DFT results

fluorite-type lutetium dihydride, point defect Ta(Lu), 1 in 8 | r2SCAN meta-GGA | lattice parameter a 4.914 angstrom | mean dopant–neighbour distance over the 8 closest atoms 1.978 angstrom | ΔV/V (per-atom volumes) -4.640 %
tin nitride (Sn₃N₄) (P31c, No. 159), point defect S(N) (site 4 of 4), 1 in 16 | LAK (remark: doubtful: it includes the strain energy of another functional's geometry) | substitutional energy -0.01 eV
B20 iron monosilicide, (001) surface, 8.8 Å film | rev-vdW-DF2 (remark: doubtful) | vacuum work function 4.78 eV
BaSeS₃ (P2₁/m, No. 11), (001) surface, 13.6 Å film | DFT (PBEsol) | E_vac − E_CBM 3.92 eV